Calculated properties

| Formula | Case | Theory | Remark | Result |
|---|---|---|---|---|
| a free-standing (101) film of 16 cation layers cut from polar orthorhombic (Pca21) Hf0.5Zr0.5O2 | polar axis c, Hf and Zr in alternate planes, bare | one-shot HSE06 on r2SCAN+rVV10 orbitals and geometries | this method missed its lab check; it may have no barrier to the lower form; only metastable; the k-mesh can miss a band edge | IP (bulk VBM, P⁺ surface) 5.12 eV; E_vac − E_VBM(bulk) at the negative polar surface 9.12 eV |
| a free-standing (001) film of 6 cation layers cut from α-PbO2-type (Pbcn) GeO2 | indexed on a 4.3 × 5.3 × 4.8 Å cell, 2×1 cell, with 5 H2O taken up on each face per 46 Å² cell | one-shot HSE06 on r2SCAN+rVV10 orbitals and geometries | not checked against measurements; some molecules are loosely bound and turn easily; sensitive to the arrangement of H; the k-mesh can miss a band edge | mean IE of the two faces 8.19 eV; average electron affinity (EA) of the top and bottom surfaces 3.83 eV; calculated E_gap (counting any surface states) 4.36 eV |
| a free-standing (010) film of 5 cation layers cut from monoclinic (P21/c) ZrO2 | bare | HSE06 on r2SCAN+rVV10 geometries | this method missed its lab check; the k-mesh can miss a band edge | ionization energy (IE) from the bulk VBM to the mean vacuum level of the two faces 8.81 eV |
| vacuum-separated ZrO2 (-111) slab containing 6 cation layers and constructed from the monoclinic structure (space group P21/c) | bare 2×1 supercell of 89 Å² with 1 Si substituting for Zr, dopants at mid-film | r2SCAN+rVV10 | not checked against measurements; the k-mesh can miss a band edge | higher of the two faces' vacuum levels minus the valence band edge energy 6.86 eV; ionisation energy I measured to the lower of the slab's two vacuum levels 6.67 eV; electron affinity (EA) at the higher-vacuum-level face 3.09 eV; χ (surface with lower E_vac) 2.89 eV; calculated E_gap (counting any surface states) 3.77 eV |
| slab model of the antipolar orthorhombic Pbca ZrO2 (001) surface (free-standing, 6 cation layers) | Miller indices on a 10.1 × 5.3 × 5.1 Å lattice, bare, 1 Ge dopant(s) on Zr sites per 53 Å², dopants in the first cation plane | r2SCAN+rVV10 | not checked against measurements; the k-mesh can miss a band edge | ionization energy of the surface near the dopants 7.27 eV; ionisation energy of the far face 6.98 eV; dopant-side electron affinity 3.40 eV; electron affinity χ on the far side of the film 3.10 eV; calculated E_gap (counting any surface states) 3.87 eV |
| a free-standing (110) film of 6 cation layers cut from rutile (P42/mnm) TiO2 | 2×1 cell, bare, doped with 1 Ba for Ti and 1 O vacancy per 38 Å² cell, dopants in the second cation layer | r2SCAN+rVV10 | not checked against measurements; the k-mesh can miss a band edge | ionization energy of the surface near the dopants 7.95 eV; ionisation energy of the far face 7.64 eV; dopant-side electron affinity 5.63 eV; electron affinity χ on the far side of the film 5.32 eV; calculated E_gap (counting any surface states) 2.32 eV |
| a free-standing (001) film of 6 cation layers cut from θ (C2/m) Al2O3 | indexed on a 11.8 × 2.9 × 5.6 Å cell, in-plane lattice relaxed, with areas as cut, bare | HSE06 on r2SCAN+rVV10 geometries | this method missed its lab check; the k-mesh can miss a band edge | ionization energy (IE) from the bulk VBM to the mean vacuum level of the two faces 11.03 eV |
| a free-standing (100) film of 6 cation layers cut from α-PbO2-type (Pbcn) TiO2 | indexed on a 4.5 × 5.5 × 4.9 Å cell, with 3 H2O taken up on each face per 27 Å² cell | one-shot HSE06 on r2SCAN+rVV10 orbitals and geometries | this method missed its lab check; some molecules are loosely bound and turn easily; sensitive to the arrangement of H; the k-mesh can miss a band edge | ionization energy (IE) from the bulk VBM to the mean vacuum level of the two faces 7.99 eV |
| vacuum-separated ZrO2 (001) slab containing 6 cation layers and constructed from the monoclinic structure (space group P21/c) | 2×1 cell, bare, 1 Mg_Zr + 1 V_O per 54 Å² cell, dopants in the second cation layer | r2SCAN+rVV10 | not checked against measurements; the k-mesh can miss a band edge | ionization energy of the surface near the dopants 8.00 eV; ionisation energy of the far face 8.12 eV; dopant-side electron affinity 3.68 eV; electron affinity χ on the far side of the film 3.80 eV; calculated E_gap (counting any surface states) 4.32 eV |
| a free-standing (101) film of 6 cation layers cut from tetragonal (P42/nmc) ZrO2 | indexed on a 3.6 × 3.6 × 5.2 Å cell, bare, doped with 2 Lu for Zr and 1 O vacancy per 45 Å² cell, dopants in the middle layers | r2SCAN+rVV10 | not checked against measurements; the doped film is only metastable; the k-mesh can miss a band edge; 4f levels left out | mean IE of the two faces 7.14 eV; average electron affinity (EA) of the top and bottom surfaces 2.83 eV; calculated E_gap (counting any surface states) 4.31 eV |
| free-standing (100) slab of polar orthorhombic (Pca21) Hf0.5Zr0.5O2 with 6 cation layers | polar axis c, alternating Hf and Zr cation planes, 1×2 surface supercell, unpassivated, 2 Ga_Hf + 1 V_O per 51 Å² cell, dopants in the middle layers | one-shot HSE06 on r2SCAN+rVV10 orbitals and geometries | not checked against measurements; the doped film is only metastable; the k-mesh can miss a band edge | ionization potential, face with the higher vacuum level before doping 8.43 eV; ionisation potential at the surface with the lower vacuum level before doping 7.56 eV; χ, face with the higher vacuum level pre-doping 3.94 eV; E_A at the face with the lower vacuum level prior to doping 3.06 eV; calculated E_gap (counting any surface states) 4.50 eV |
| freestanding AlN thin film with (10-10) orientation and 6 cation layers derived from the wurtzite structure (P63mc) | 3×2 lateral cell (92 Å²), no adsorbates, 1 substitutional Lu at Al sites, dopants in the subsurface cation layer | r2SCAN+rVV10 | not checked against measurements; the k-mesh can miss a band edge; 4f levels left out | ionization energy of the surface near the dopants 5.66 eV; ionisation energy of the far face 5.85 eV; dopant-side electron affinity 2.61 eV; electron affinity χ on the far side of the film 2.80 eV; calculated E_gap (counting any surface states) 3.05 eV |